Calculated properties

r²SCAN+U+rVV10 gives the (100) surface plane of α-MnS (Fm-3m) a valence band maximum below the vacuum level of 5.2 eV.
HSE06 predicts that inverse spinel In2MgO4 (Imma) has a formation energy from the elements of -1.9 eV/atom.
r2SCAN predicts that PdBi2O4 (P4/ncc) has a theoretical minimum direct band gap of 0.81 eV.
r2SCAN predicts that Cu2B2SeS3 (C2) has a mass density of 4.57 g cm⁻³, an energy relative to competing phases of 21 meV atom⁻¹ and an atomization energy per atom of 4.32 eV/atom.
r²SCAN+rVV10 predicts that rock-salt ScN has a mass density of 4.33 g cm⁻³, an energy relative to competing phases of -289 meV atom⁻¹ and an atomization energy per atom of 6.76 eV/atom. When ScN (Fm-3m) is measured, the density is 4.21 g/cm³ (B1) and the cohesive energy is 6.7 eV per atom (rock-salt).
r²SCAN+rVV10 gives As2Te2S (P2_1/c) a formation energy from the elements of -0.1 eV/atom.
HSE06 predicts that AlAg2BO4 (I-4) has a V/N of 11 A^3/atom.
r²SCAN+rVV10 predicts that Ta2HgO6 (Pbcn) has a total magnetic moment per atom of 0.0 Bohr magnetons per atom.
r2SCAN predicts that the (20-1) surface plane of Bi5CsS8 (C2/m) has a γ_surf of 0.2 J m⁻².
DD-RSH-CAM gives SnTl2O3 (Pnma) a theoretical electronic band gap from the dielectric-dependent range-separated hybrid DD-RSH-CAM of 2.07 eV.
r2SCAN gives ordered Mg0.5Hg0.5Te (R3m) a total magnetic moment per atom of 0.0 Bohr magnetons per atom.
r2SCAN predicts that interstitial Co in CaGdO2 (R-3m) (remark: with one O atom pushed out of its site, with the framework broken) has an interstitial cobalt binding energy of -3.95 eV.
r²SCANh predicts that LaRhIn (P-62m) has a V/N of 23 A^3/atom.
r²SCAN+rVV10 predicts that the (101) surface plane of melilite-type ZnBa2Ge2O7 (remark: about 1.2 eV more on a face of like energy) has an electron affinity χ from a semilocal functional of 2.07 eV and a VBM depth below vacuum (semi-local functional) of 5.79 eV.
HSE06 predicts that RuInSr2O6 (C2/m) has a theoretical minimum direct band gap of 2.66 eV.
r2SCAN gives Zn16AuHo2 (R3m) a mass density of 8.87 g cm⁻³, an energy relative to competing phases of -4 meV atom⁻¹ and an electronic density of states at the Fermi level N(EF) of 0.26 per eV per atom.
r2SCAN predicts that VAc3N5 (I4/mcm) has a total magnetic moment per atom of 0.1 Bohr magnetons per atom.
r2SCAN predicts that Rb4OI2 (I4/mmm) has a formation energy from the elements of -1.5 eV/atom.
HSE06 gives Al9Sr19N9 (C2/m) a theoretical band gap of 0.0 eV.
r2SCAN gives Au3LaCa2 (Cmmm) a V/N of 25 A^3/atom.
PBEsol gives GaScO3 (C2/m) a formation energy from the elements of -2.8 eV/atom.
r2SCAN gives Y12Si5S28 (P1) a mass density of 3.67 g cm⁻³, an energy relative to competing phases of 14 meV atom⁻¹ and an atomization energy per atom of 5.30 eV/atom. Measurements on Y6Si2.5S14 (alloy, hexagonal, P63) find a density of 3.73 g/cm³ (X-ray density).
RPBE gives Ag2PdSe (Cmcm) (remark: on (010)) an EDL capacitance calculated with the RPBE functional of 9.3 μF/cm² and an E_pzc from RPBE of -0.30 V.
r²SCAN+rVV10 predicts that orthorhombic GaScSr2O5 has a mass density of 4.86 g cm⁻³, an energy relative to competing phases of -27 meV atom⁻¹ and an atomization energy per atom of 5.93 eV/atom.
r2SCAN predicts that the (100) surface plane of Sc3TeSe (P2_1/m) has a γ_surf of 0.8 J m⁻².
r2SCAN gives Rh7Zr (Fm-3m) a formation energy of the most stable exchange antisite pair of 0.81 eV.
band alignment (HSE06, as a correction to r²SCAN+rVV10) predicts that the (01-120) surface plane of ordered Cd0.8Zn0.2Te (R3m) has a HSE06 carrier barrier min(ΔEc, ΔEv) from Si of 0.18 eV, a HSE06 valence band offset Ev(Si) − Ev(material) for the most stable surface of 0.18 eV and a CBO vs Si (HSE06, most stable facet) of 0.26 eV.
r²SCAN+rVV10 gives the (111) surface plane of Sn2Mg2Sb3P (C2) a γ_surf of 0.6 J m⁻².
r²SCAN+rVV10 gives Si3C (P-4m2) a mass density of 2.73 g cm⁻³, an energy relative to competing phases of 410 meV atom⁻¹, an atomization energy per atom of 5.29 eV/atom and an electronic density of states at the Fermi level N(EF) of 0.08 per eV per atom.
r²SCAN+U predicts that VTi16Fe12Ca3O48 (R3) has a mass density of 4.71 g cm⁻³ and an energy relative to competing phases of 49 meV atom⁻¹.
HSE06 predicts that orthorhombic GaPrO3 (remark: 4f levels left out) has a theoretical band gap of 5.6 eV.
r2SCAN predicts that the (101) surface plane of In2AsSe (P4/mmm) has a γ_surf of 0.4 J m⁻².